{"formula": "BaGaF5", "sg": "P212121", "xc": "DFT (r2SCAN)", "average on-site IFC (Ba) [N/m]": 92, "average on-site IFC (Ga) [N/m]": 383, "average on-site IFC (F) [N/m]": 121}